formula  space group  case  functional  remark  result
CuAu-ordered GaAlAs2  P-4m2  Ni on Ga's site, an ordered alloy  DD-RSH-CAM  this method missed its lab check  maximum stable charge state, q_max 0.00 e; lowest thermodynamically stable charge state -1 e
amorphous Ga2O3  -  O atom (neighbours Ga at 1.86 Å (which has 5 O), Ga at 1.86 Å (4 O), Ga at 1.89 Å (5 O)), defect-free, quenched sample 8, 1 eV broadening, energy scale calibrated to ZnO's measured peak  r2SCAN with a full core hole  not checked against measurements; a learned potential made the glass  X-ray absorption cross-section σ at O K-edge peak 1 of 3 1.20 Mb; cross section at the 2nd of 3 maxima in the O K-edge NEXAFS 1.00 Mb; maximum cross-section of the 3rd of 3 peaks in the O K-edge absorption spectrum 0.85 Mb
hydroxylated α-Al2O3(1-102), with 4.1 terminal OH and 4.1 bridging OH per nm², after adsorbing 1.6 HCl per nm²  -  reaction HCl(g) → HCl(surface, split or whole), cell area 1.22 nm²  HSE06//r2SCAN+rVV10  not checked against measurements; the starting surface has a lower form  average reaction energy from zero to this coverage -2.00 eV; mean reaction energy between 0.8 nm⁻² and this coverage -1.98 eV
aqueous-phase reaction between H2O2 and Hf(OH)3(OHfF2(OH)) producing HfF2(OH)(OOH) and Hf(OH)4  -  undissociated species, c = 1 mol/L, pure H2O as implicit solvent only  ωB97M-V/C-PCM//B3LYP-D4  checked against only a few measurements  ΔrG(25 °C) 1.2 kJ mol⁻¹